DFT results

rev-vdW-DF2//r2SCAN+rVV10 run on initially bare α-Al2O3(1-102), after adsorbing 8.2 HBr per nm², removal of one surface atom as H2O(g), 1.22 nm² cell (remark: not checked against measurements; a rebuilt layer, which a real surface needn't reach; an upper bound) finished: removal energy (at the easiest site found, with any ligands taken from the surface) = 1.95 eV
HSE06//r2SCAN+rVV10 run on initially bare Si(100), with buckled dimers (p(2×2)), after adsorbing 5.1 I per nm², removal of one surface atom as SiI(g), 1.18 nm² cell (remark: not checked against measurements; an upper bound) finished: removal energy (at the easiest site found, with any ligands taken from the surface) = 5.47 eV